First-principles data

HfZr4 [Immm, orthorhombic], -1% (010) biaxial strain; HSE06; lowest optical phonon at the zone centre (negative if imaginary): 56.38 cm⁻¹